First-principles data

crystal & symmetry & method & remark & energy of mixing from MgCd3S4 and MgHg3S4 in the P-4m2 structure [meV/atom] \\
\hline
ordered Mg0.25Cd0.25Hg0.5S & P-4m2 & r2SCAN50 & doubtful: it includes the strain energy of another functional's geometry & -0.036 \\